Simulation summary

Q: What does DFT-r2SCAN give for an Er₃Si₅/Si(001) Schottky contact, with Pt segregated at the interface?
A: The interface energy is 0.32 J/m².

Experiment gives Ru on CdS a Schottky barrier for electrons of 0.75 eV (n-type, in hydrogen atmosphere).
Q: What does r²SCAN with HSE06 band edges give for a Ru/CdS(000-1) Schottky contact (remark: this method failed a lab check: a barrier's change between two contacts on one III–V crystal; this method failed a lab check: a barrier's change between two nitrides or other such compounds on Si or Ge)?
A: The electron barrier is 0.97 eV and the hole barrier is 1.19 eV.

Task: estimate the r²SCAN+rVV10 result for monoclinic NbAs₂(20-1) on top of monoclinic B₄C(010).
Answer: shortest distance across 1.97 Å

Q: What does r²SCAN+rVV10 give for CuAu(101) bonded to BP(110) (remark: this method failed its lab check)?
A: The work of separation is 2.10 J/m², the work of adhesion (at most twice the metal's surface energy) is 2.10 J/m² and the contact angle is 61 degrees.

Q: What does r²SCAN+rVV10 with HSE06 band edges give for I4/mmm La2BiO2(101) on P42/nmc ZrO2(101) (remark: this method failed a lab check: a barrier's change between two metals on one substrate)?
A: The electron barrier is 1.00 eV and the hole barrier is 4.69 eV.

Q: What does DFT-r2SCAN give for a Ti₃SiC₂/Ga₂AsP(110) Schottky contact?
A: The interface energy is -0.76 J/m².

Q: What does r²SCAN+rVV10 give for Pnma Sr2Si(100) on Fm-3m HfO2(111)?
A: The work of separation is 0.70 J/m², the shortest distance across is 2.48 Å and the interface dipole is -0.63 eV.

Task: estimate the r²SCAN+rVV10 result for P63/mmc Cr2AlC(0001) on Cmcm La3TaO7(110) (remark: this method failed a lab check: work of separation).
Answer: work of separation 1.38 J/m²

Q: What does r²SCAN+rVV10 with HSE06 band edges give for Al₃Sc(111) bonded to SrF₂(110)?
A: The electron barrier is 3.09 eV.

Task: estimate the DFT-r2SCAN result for the Hf₃Os–a-Al₂O₃ interface (remark: a learned potential made the glass; this method failed a lab check: effective work function on HfO₂).
Answer: effective work function 3.501 eV

Q: What does DFT-HSE06 give for In impurity on the Si site at the Al(001)/Si(001) interface (incorporated dose: 1.69x10^14 at/cm2) (remark: another sort of site lies lower; a lone dopant may differ; an idealized interface; the same calculation in r2SCAN failed its lab check)?
A: The electron barrier is 0.85 eV and the hole barrier is 0.30 eV.

Q: What does r²SCAN+rVV10 give for a zinc-blende AlSb(110)/chalcopyrite CuInTe₂(110) stack?
A: The valence offset (film less substrate) is -0.23 eV.

Q: What does r²SCAN+rVV10 with HSE06 band edges give for C2/m As2Te3(201) on P-4m2 AlInP2(100) [zincblende (110)]?
A: The valence offset (film less substrate) is 0.52 eV and the conduction offset (film less substrate) is -1.00 eV.

Q: What does r²SCAN with HSE06 band edges give for the crystalline Ti₃AlN₄–a-Al₂O₃ interface, interfacial oxygen 4.5 nm⁻² (remark: a learned potential made the glass; doubtful)?
A: The hole barrier is 3.21 eV.

Task: estimate the DFT-r2SCAN result for a-Lu₀.₇Hf₀.₃O₁.₆₅/4H-SiC (remark: a learned potential made the glass).
Answer: insulator density 9.169 g/cm³ and insulator's optical permittivity 3.790

Task: estimate the DFT-r2SCAN result for a NiSi₂/Cd₂SeTe(001) Schottky contact.
Answer: interface energy 1.06 J/m²

Q: What does r²SCAN+rVV10 with HSE06 band edges give for a cubic Rb₂SnCl₆(110)/cubic Ca₃BiN(110) stack?
A: The valence offset (film less substrate) is -3.76 eV and the conduction offset (film less substrate) is -0.69 eV.

Task: estimate the r²SCAN with HSE06 band edges result for the crystalline Tc₃Ta–a-HfO₂ interface, interfacial oxygen 2 nm⁻² (remark: a learned potential made the glass; doubtful).
Answer: hole barrier 3.634 eV

Q: What does r²SCAN+rVV10 with HSE06 band edges give for I-42d ZnSiAs2(110) on P41212 MgAs4(100)?
A: The valence offset (film less substrate) is -0.29 eV and the conduction offset (film less substrate) is 0.00 eV.

Q: What does r²SCAN+rVV10 with HSE06 band edges give for the 2D heterostructure SnS₂/SnSe (remark: unreliable, as it has next to no gap; this method failed a lab check: barrier for holes)?
A: The hole barrier from the lower sheet into the upper is 2.026 eV.

Task: estimate the r²SCAN with hybrid band edges result for a-ScYO₃/4H-SiC (remark: a learned potential made the glass).
Answer: hole barrier 2.399 eV

Task: estimate the r²SCAN+rVV10 with HSE06 band edges result for a hexagonal CdSe(10-10)/tetragonal Ca₄As₂O(001) stack.
Answer: valence offset (film less substrate) -0.59 eV and conduction offset (film less substrate) -1.00 eV

Task: estimate the r²SCAN with HSE06 band edges result for the FePb–a-Al₂O₃ interface (remark: a learned potential made the glass; doubtful).
Answer: hole barrier 4.136 eV

Q: What does r²SCAN with HSE06 band edges give for an YH₂/SiGe(001) Schottky contact (remark: this method failed its lab check)?
A: The electron barrier is 0.25 eV and the hole barrier is 0.78 eV.